DFT results

1. potassium lithium gallium fluoride K2LiGaF6 [Fm-3m, #225], at 2.5 GPa: vdW-DF3-opt2 electron effective mass m* 0.70 m₀